DFT results

Li2CuC3N3 (space group P3m1) | r2SCAN | V/N 13.0 Å³ per atom
chlorine perchlorate (space group Pnma) | r2SCAN+D4 | V/N 16.9 Å³ per atom
InBaIO6 (space group P312) | PBE | V/N 16.7 Å³ per atom
PbCdMo2O8 (space group I-4) | r2SCANh | V/N 13.6 Å³ per atom